Calculated properties

Calculations on the Si_As-V_As associate in zincblende gallium arsenide [F-43m] (charge +2, Cs symmetry, local vibrational mode: the 3rd highest of 3, mainly a stretch of Ga-Si) with r2SCAN yield a fraction of the mode's kinetic energy localized on the defect's Si atom of 0.70, a fractional contribution to the mode kinetic energy from a Ga neighbour 2.41 Å away from the Si of the defect of 0.16, a fractional contribution to the mode kinetic energy from a Ga neighbour 2.33 Å away from the Si of the defect of 0.08 and a vibration angle of the defect's Si atom from a ⟨111⟩ direction of 16 degrees.

With r2SCAN, we obtain for Ca on Zr's site next to N on O's site in monoclinic ZrO2 [P21/c] (charge +3, at a 3-fold site of O, C1 symmetry, local vibrational mode: the 2nd highest of 3, mainly a stretch of O-N) (remark: the structure may be metastable in r2SCAN) a fraction of the mode's kinetic energy localized on the defect's N atom of 0.63 and a modal KE fraction (O neighbour, 1.28 Å from defect N) of 0.35.

Calculations on N on O's site next to N on O's site in rutile SnO2 [P42/mnm] (charge -1, Cs but nearly C2h symmetry, local vibrational mode: the highest of 2, mainly a stretch of Sn-N) with r2SCAN yield a fraction of the mode's kinetic energy on the defect N atom that is closer to its nearest Sn of 0.80, a fraction of the mode's kinetic energy on a nearby O atom of 0.10 and an angle between the c axis and the displacement of the defect N atom with the shorter nearest-Sn distance of 90 degrees.

Calculations on the C_Si-Mg_Si associate in 4H-silicon carbide (4H polytype, charge -2, C1 symmetry, local vibrational mode: the 4th highest of 4, mostly of atoms other than the defect's C, in a phonon gap) with r2SCAN yield a fractional contribution to the mode kinetic energy from one C neighbor 1.71 Å from the defect's C of 0.34, a fractional contribution to the mode kinetic energy from one C neighbor 1.70 Å from the defect's C of 0.30 and a fraction of the mode's kinetic energy localized on the defect's C atom of 0.06.

With r2SCAN, we obtain for the P_In-V_In associate in zincblende indium phosphide [F-43m] (charge -1, Cs symmetry, local vibrational mode: the 8th highest of 10 found about its light atoms, mostly of atoms other than the defect's P, in a phonon gap) (remark: further local modes may be missing) a fractional contribution to the mode's kinetic energy from one P neighbor 2.29 Å from the defect P (top contributor of 2 such neighbors) of 0.31, a mode localisation by kinetic energy fraction on the more weakly participating of 2 P neighbours 2.29 Å from the defect's P of 0.30, a fractional contribution to the mode kinetic energy from one P neighbor 2.28 Å from the defect's P of 0.08 and a fraction of the mode's kinetic energy on a nearby P atom of 0.07.

With r2SCAN, we obtain for the C_O-Si_Hf associate in HfZrO4 (HZO) [Pc] (polar orthorhombic phase, Hf and Zr in alternate (001) planes, charge +2, at a 4-fold site of O, C1 symmetry, local vibrational mode: the 3rd highest of 3, shared by the defect's Si and C) (remark: may lie within the host's longitudinal optical band) a fraction of the mode's kinetic energy localized on the defect's C atom of 0.48, a modal KE fraction (O neighbour, 1.44 Å from defect C) of 0.29, a fraction of the mode's kinetic energy localized on the defect's Si atom of 0.10 and a modal KE fraction (O neighbour, 1.69 Å from defect Si) of 0.03.

Calculations on the V_Ge-O_i associate in zincblende SiGe [F-43m] (an ordered alloy, charge 0, C2v symmetry, local vibrational mode: the 5th highest of 5, in a phonon gap) with r2SCAN yield a fraction of the mode's kinetic energy localized on the defect's O atom of 0.49, a largest single-atom fractional contribution to the kinetic energy of the mode among 4 nearby germanium atoms of 0.08, a squared amplitude of the normalised mass-weighted eigenvector on a nearby Ge atom (2nd largest value among 4 such atoms) of 0.07, a fraction of the mode's kinetic energy on a nearby Ge atom (3rd largest contribution among 4 such atoms) of 0.07, a fractional contribution of a nearby germanium atom to the kinetic energy of the mode (4th highest of 4 such contributions) of 0.07 and a squared amplitude of the normalised mass-weighted eigenvector on a Si atom 1.69 Å from the defect O, larger of 2 such values of 0.03.